DFT results

With transition-state theory on r2SCAN+rVV10, we obtain for the etch step (*Ge)SiH3 + HCl(g) → *GeH + SiH3Cl(g) (HCl breaking the last Si-Ge back bond) on Ge(111) with a monolayer of H (one on each outermost Ge atom) (1.25 nm² surface cell) (remark: this method missed its lab check on barriers) a log10 of the rate of crossing the barrier in s⁻¹ (from the gas at 1 Torr, per free site, 25 °C) of -17.6, a log10 of the rate of crossing the barrier in s⁻¹ (from the gas at 1 Torr, per free site, 250 °C) of -9.1, a log10 of the rate of crossing the barrier in s⁻¹ (from the gas at 1 Torr, per free site, 600 °C) of -4.5 and a log10 of the rate constant of crossing the barrier in s⁻¹ (from the adsorbed state, 25 °C) of -10.7. Calculations on the reaction O-AlMe(OiPr)* + H2O → O-Al(OH)(OiPr)* + CH4 (co-reactant's ligand exchange; following O-H* + AlMe2(OiPr) → O-AlMe(OiPr)* + CH4; the grafted Al is bonded to two O and one OH of the surface) on hydroxylated m-HfO2(001) with 7.6 bridging OH per nm² (1.06 nm² supercell) with transition-state theory on HSE06-D3(BJ)//r2SCAN+rVV10 (remark: r2SCAN+rVV10 missed its lab check on barriers; the barrier may be largely the molecule's release from another site) yield a log10 of the rate of crossing the barrier in s⁻¹ (from the gas at 1 Torr, per free site, 200 °C) of 0.9, a log10 of the rate of crossing the barrier in s⁻¹ (from the gas at 1 Torr, per free site, 300 °C) of 1.2, a log10 of the rate of crossing the barrier in s⁻¹ (from the gas at 1 Torr, per free site, 400 °C) of 1.4, a log10 of the rate constant of crossing the barrier in s⁻¹ (from the adsorbed state, 100 °C) of -1.1, a log10 of the rate constant of crossing the barrier in s⁻¹ (from the adsorbed state, 200 °C) of 2.0 and a log10 of the rate constant of crossing the barrier in s⁻¹ (from the adsorbed state, 300 °C) of 4.0. Calculations on the reaction AsH3(g) + Cl* → AsH2* + HCl(g) (exchange with a surface group; the molecule's H atom bonds to the surface group's Cl atom, and the rest of the molecule stays on the surface) at a surface Ga atom on otherwise clean GaP(001)-2×4 with mixed dimers (a neighbouring P bears H, 2.36 nm² cell) with transition-state theory on HSE06-D3(BJ)//r2SCAN+rVV10 (remark: not checked against measurements; the barrier may be largely the molecule's release from another site; the products lie above the transition state) yield a log10 of the rate of crossing the barrier in s⁻¹ (from the gas at 1 Torr, per free site, 400 °C) of -0.1, a log10 of the rate of crossing the barrier in s⁻¹ (from the gas at 1 Torr, per free site, 550 °C) of 0.4, a log10 of the rate of crossing the barrier in s⁻¹ (from the gas at 1 Torr, per free site, 700 °C) of 0.7, a log10 of the rate constant of crossing the barrier in s⁻¹ (from the adsorbed state, 400 °C) of 2.9, a log10 of the rate constant of crossing the barrier in s⁻¹ (from the adsorbed state, 550 °C) of 4.6 and a log10 of the rate constant of crossing the barrier in s⁻¹ (from the adsorbed state, 700 °C) of 5.7. With transition-state theory on r2SCAN+rVV10, we obtain for the etch step (*GeH)(*Si)2Si(OH) + H2O(g) → (*GeH)(*Si)Si(OH)2 + *SiH (H2O breaking the Si-Si back bond) on OH- and H-capped Si0.5Ge0.5(100) (each dimer's Si bearing OH, its Ge bearing H, on alternate sides of the row) (initial Si coordination: O at 1.66, Si at 2.35, Si at 2.37, Ge at 2.47 Å, lateral cell area 1.22 nm²) (remark: this method missed its lab check on barriers; one random arrangement of the alloy) a log10 of the rate of crossing the barrier in s⁻¹ (from the gas at 1 Torr, per free site, 25 °C) of -15.2, a log10 of the rate of crossing the barrier in s⁻¹ (from the gas at 1 Torr, per free site, 250 °C) of -8.0, a log10 of the rate of crossing the barrier in s⁻¹ (from the gas at 1 Torr, per free site, 600 °C) of -4.0, a log10 of the rate constant of crossing the barrier in s⁻¹ (from the adsorbed state, 25 °C) of -15.1, a log10 of the rate constant of crossing the barrier in s⁻¹ (from the adsorbed state, 250 °C) of -3.6 and a log10 of the rate constant of crossing the barrier in s⁻¹ (from the adsorbed state, 600 °C) of 2.5. With transition-state theory on HSE06-D3(BJ)//r2SCAN+rVV10, we obtain for the reaction O-Si(NCO)3* + H2O → O-Si(NCO)2(OH)* + HNCO (co-reactant's ligand exchange; following O-H* + Si(NCO)4 → O-Si(NCO)3* + HNCO; the grafted Si is bonded to one O of the surface) on amorphous SiO2 with 4.1 OH per nm² (1.45 nm² cell) (remark: r2SCAN+rVV10 missed its lab check on barriers; a higher saddle may lie on the way; one patch of a glass that a learned potential made) a log10 of the rate of crossing the barrier in s⁻¹ (from the gas at 1 Torr, per free site, 100 °C) of -3.5, a log10 of the rate of crossing the barrier in s⁻¹ (from the gas at 1 Torr, per free site, 200 °C) of -2.6, a log10 of the rate of crossing the barrier in s⁻¹ (from the gas at 1 Torr, per free site, 300 °C) of -2.1, a log10 of the rate of crossing the barrier in s⁻¹ (from the gas at 1 Torr, per free site, 400 °C) of -1.7, a log10 of the rate constant of crossing the barrier in s⁻¹ (from the adsorbed state, 100 °C) of 0.6 and a log10 of the rate constant of crossing the barrier in s⁻¹ (from the adsorbed state, 200 °C) of 2.6. With transition-state theory on HSE06-D3(BJ)//r2SCAN+rVV10 with a ωB97M-V cluster correction, we obtain for the reaction N-H* + SiMe2Cl2 → N-SiMe2Cl* + HCl (first ligand exchange) on β-Si3N4(0001) with respective NH2 and NH surface densities of 6.0 and 6.0 nm⁻² (1.50 nm² supercell) (remark: r2SCAN+rVV10 missed its lab check on barriers) a log10 of the rate of crossing the barrier in s⁻¹ (from the gas at 1 Torr, per free site, 100 °C) of -4.1, a log10 of the rate of crossing the barrier in s⁻¹ (from the gas at 1 Torr, per free site, 200 °C) of -3.4, a log10 of the rate of crossing the barrier in s⁻¹ (from the gas at 1 Torr, per free site, 300 °C) of -2.8, a log10 of the rate of crossing the barrier in s⁻¹ (from the gas at 1 Torr, per free site, 400 °C) of -2.5, a log10 of the rate constant of crossing the barrier in s⁻¹ (from the adsorbed state, 100 °C) of 2.2 and a log10 of the rate constant of crossing the barrier in s⁻¹ (from the adsorbed state, 200 °C) of 4.2. Calculations on the reaction Si2H6(g) → SiH3* + SiH3* (dissociative adsorption) at the two atoms of one dimer (bare As and bare As) on clean GaAs(001)-β2(2×4) (top dimer, 2.55 nm² surface cell) with transition-state theory on RPBE//r2SCAN+rVV10 (remark: r2SCAN+rVV10 missed its lab check on barriers) yield a log10 of the rate of crossing the barrier in s⁻¹ (from the gas at 1 Torr, per free site, 400 °C) of -13.5, a log10 of the rate of crossing the barrier in s⁻¹ (from the gas at 1 Torr, per free site, 550 °C) of -10.6 and a log10 of the rate of crossing the barrier in s⁻¹ (from the gas at 1 Torr, per free site, 700 °C) of -8.5. With transition-state theory on r2SCAN+rVV10, we obtain for the reaction AlMe3 → AlMe2* + Me* (dissociative adsorption) on bare monoclinic WO3(001) (1.08 nm² surface cell) (remark: this method missed its lab check on barriers) a log10 of the rate of crossing the barrier in s⁻¹ (from the gas at 1 Torr, per free site, 300 °C) of 3.5 and a log10 of the rate of crossing the barrier in s⁻¹ (from the gas at 1 Torr, per free site, 400 °C) of 2.8. Calculations on the ligand transfer F* + In(CH3)3 → CH3* + InF(CH3)2, which hands CH3 to a top Zr atom (originally bonded to 6 F) on β-ZrF4(100) (1.54 nm² cell) with transition-state theory on rev-vdW-DF2//r2SCAN+rVV10 (remark: r2SCAN+rVV10 missed its lab check on barriers; a lower path may exist; the products lie above the transition state) yield a log10 of the rate of crossing the barrier in s⁻¹ (from the gas at 1 Torr, per free site, 150 °C) of 3.9, a log10 of the rate of crossing the barrier in s⁻¹ (from the gas at 1 Torr, per free site, 250 °C) of 2.8, a log10 of the rate of crossing the barrier in s⁻¹ (from the gas at 1 Torr, per free site, 350 °C) of 2.1, a log10 of the rate constant of crossing the barrier in s⁻¹ (from the adsorbed state, 150 °C) of 8.3, a log10 of the rate constant of crossing the barrier in s⁻¹ (from the adsorbed state, 250 °C) of 9.0 and a log10 of the rate constant of crossing the barrier in s⁻¹ (from the adsorbed state, 350 °C) of 9.4. Calculations on the etch step (*Si)2(*SiH)Si• + NF3(g) → (*Si)2(*SiH)SiF + NF2(g) (the dangling bond taking F from NF3) on (2×1)-reconstructed Si(100) surface with each dimer atom capped by a single H (1.18 nm² surface cell) with transition-state theory on RPBE//r2SCAN+rVV10 (remark: r2SCAN+rVV10 missed its lab check on barriers; semilocal DFT tends to lower or remove radicals' barriers) yield a log10 of the rate of crossing the barrier in s⁻¹ (from the gas at 1 Torr, per free site, 25 °C) of -0.2, a log10 of the rate of crossing the barrier in s⁻¹ (from the gas at 1 Torr, per free site, 250 °C) of 1.3 and a log10 of the rate of crossing the barrier in s⁻¹ (from the gas at 1 Torr, per free site, 600 °C) of 2.3. With transition-state theory on r2SCAN+rVV10, we obtain for the reaction NH3 → NH2* + H* (dissociative adsorption) on clean Pd(111) (1.05 nm² surface cell) (remark: this method missed its lab check on barriers; r2SCAN+rVV10's magnetism here may be an artefact) a log10 of the rate of crossing the barrier in s⁻¹ (from the gas at 1 Torr, per free site, 300 °C) of -0.6, a log10 of the rate of crossing the barrier in s⁻¹ (from the gas at 1 Torr, per free site, 400 °C) of 0.0, a log10 of the rate constant of crossing the barrier in s⁻¹ (from the adsorbed state, 100 °C) of -5.6, a log10 of the rate constant of crossing the barrier in s⁻¹ (from the adsorbed state, 200 °C) of -1.7, a log10 of the rate constant of crossing the barrier in s⁻¹ (from the adsorbed state, 300 °C) of 0.9 and a log10 of the rate constant of crossing the barrier in s⁻¹ (from the adsorbed state, 400 °C) of 2.7. With transition-state theory on RPBE//r2SCAN+rVV10, we obtain for the reaction Si3H8(g) → SiH(SiH3)2* + H* (dissociative adsorption; SiH(SiH3)2 goes to the Ge atom and H to the Sn atom) at the two atoms of one dimer (bare Ge and bare Sn) on otherwise hydrogen-terminated Ge(001) 2x1 surface (2.56 nm² surface cell) (remark: r2SCAN+rVV10 missed its lab check on barriers; a lower path may exist) a log10 of the rate of crossing the barrier in s⁻¹ (from the gas at 1 Torr, per free site, 300 °C) of -9.4, a log10 of the rate of crossing the barrier in s⁻¹ (from the gas at 1 Torr, per free site, 400 °C) of -7.8 and a log10 of the rate of crossing the barrier in s⁻¹ (from the gas at 1 Torr, per free site, 500 °C) of -6.7. With transition-state theory on r2SCAN+rVV10, we obtain for the etch step (*C)3Si• + HF(g) → (*C)3SiF + H(g) (the dangling bond taking F from HF) on 4H-SiC(0001) slab whose top-layer Si atoms are each capped with a single H (0.98 nm² surface cell) (remark: this method missed its lab check on barriers; a lower path may exist; on the hexagonally stacked one of this polytype's two terraces; semilocal DFT tends to lower or remove radicals' barriers) a log10 of the rate of crossing the barrier in s⁻¹ (from the gas at 1 Torr, per free site, 25 °C) of -6.4, a log10 of the rate of crossing the barrier in s⁻¹ (from the gas at 1 Torr, per free site, 250 °C) of -2.2, a log10 of the rate of crossing the barrier in s⁻¹ (from the gas at 1 Torr, per free site, 600 °C) of 0.3, a log10 of the rate constant of crossing the barrier in s⁻¹ (from the adsorbed state, 25 °C) of -1.0 and a log10 of the rate constant of crossing the barrier in s⁻¹ (from the adsorbed state, 250 °C) of 4.5. Calculations on the etch step *Ga + *SbH2 + HF(g) → *Ga-F + SbH3(g) (HF turning SbH2 into SbH3; once the site has reacted with 2 HF) on GaSb(110) at zero adsorbate coverage (1.58 nm² surface cell) with transition-state theory on RPBE//r2SCAN+rVV10 (remark: not checked against measurements; a higher saddle may lie on the way; the reference surface relaxed to a lower form) yield a log10 of the rate of crossing the barrier in s⁻¹ (from the gas at 1 Torr, per free site, 25 °C) of -9.6, a log10 of the rate of crossing the barrier in s⁻¹ (from the gas at 1 Torr, per free site, 250 °C) of -4.5, a log10 of the rate of crossing the barrier in s⁻¹ (from the gas at 1 Torr, per free site, 600 °C) of -1.7, a log10 of the rate constant of crossing the barrier in s⁻¹ (from the adsorbed state, 25 °C) of -3.1 and a log10 of the rate constant of crossing the barrier in s⁻¹ (from the adsorbed state, 250 °C) of 3.3. Calculations on the reaction O-Sn(NMe2)3* + H2O → O-Sn(NMe2)2(OH)* + HNMe2 (co-reactant's ligand exchange; following O-H* + Sn(NMe2)4 → O-Sn(NMe2)3* + HNMe2; the grafted Sn is bonded to one O and one OH of the surface) on wurtzite-phase ZnO(0001) ALD starting surface with 5.6 bridging hydroxyls (OH) per nm² (1.08 nm² surface cell) with transition-state theory on HSE06-D3(BJ)//r2SCAN+rVV10 (remark: r2SCAN+rVV10 missed its lab check on barriers; a higher saddle may lie on the way; the barrier may be largely the molecule's release from another site; the polar slab has an unscreened field) yield a log10 of the rate of crossing the barrier in s⁻¹ (from the gas at 1 Torr, per free site, 300 °C) of 1.6, a log10 of the rate of crossing the barrier in s⁻¹ (from the gas at 1 Torr, per free site, 400 °C) of 1.7, a log10 of the rate constant of crossing the barrier in s⁻¹ (from the adsorbed state, 100 °C) of -3.3, a log10 of the rate constant of crossing the barrier in s⁻¹ (from the adsorbed state, 200 °C) of 0.3, a log10 of the rate constant of crossing the barrier in s⁻¹ (from the adsorbed state, 300 °C) of 2.7 and a log10 of the rate constant of crossing the barrier in s⁻¹ (from the adsorbed state, 400 °C) of 4.3. With transition-state theory on RPBE//r2SCAN+rVV10, we obtain for the reaction O-Al(iBu)2* + H2O → O-Al(iBu)(OH)* + isobutane (co-reactant's ligand exchange; following O-H* + Al(iBu)3 → O-Al(iBu)2* + isobutane; the grafted Al is bonded to one O and one OH of the surface) on hydroxylated α-Al2O3(0001) with 15.3 bridging OH per nm² (1.37 nm² supercell) (remark: r2SCAN+rVV10 missed its lab check on barriers) a log10 of the rate of crossing the barrier in s⁻¹ (from the gas at 1 Torr, per free site, 100 °C) of -4.9, a log10 of the rate of crossing the barrier in s⁻¹ (from the gas at 1 Torr, per free site, 200 °C) of -3.5, a log10 of the rate of crossing the barrier in s⁻¹ (from the gas at 1 Torr, per free site, 300 °C) of -2.5, a log10 of the rate of crossing the barrier in s⁻¹ (from the gas at 1 Torr, per free site, 400 °C) of -1.8, a log10 of the rate constant of crossing the barrier in s⁻¹ (from the adsorbed state, 100 °C) of 3.1 and a log10 of the rate constant of crossing the barrier in s⁻¹ (from the adsorbed state, 200 °C) of 5.0.